Computed values

Compound & Space group & Case & Functional & Isotropic HFCC for ¹³C [MHz] & ¹³C anisotropic hyperfine parameter b (A∥ = a + 2b) [MHz] & Local spin population from Voronoi analysis [electrons] \\
\hline
4H-CSi & No. 186 & Si-site vacancy (VSi), 4H polytype, charge -3, spin 1/2, on the quasi-cubic site of Si, about Cs symmetry, nucleus: C with 3 Si at 1.83 to 1.84 Å, with the most spin & DD-PBE0 on HSE06 geometries & 101 & 54.3 & 0.616 \\